formula & symmetry & functional & formation energy from the elements [eV atom⁻¹] \\
\hline
MnMoTeO$_6$ & P2$_1$2$_1$2, No. 18 & r2SCAN & -1.77 \\